DD-r²SCANH with spin-orbit coupling gives monoclinic KHgSbTe3 [P21/c] a computed energy gap of 1.69 eV.

GW (G0W0@r²SCAN) predicts that LiSr6Al6SbO18 [R-3] (start: r²SCAN) has a computed energy gap of 6.63 eV.

HSE06 predicts that Ga5Al3O12 [P1] has a computed energy gap of 4.87 eV.

HSE06 gives trigonal titanium dioxide (TiO2) [P321] a computed energy gap of 4.06 eV. In experiments on TiO2 (phase not stated), the band gap is 3.2 eV (pure).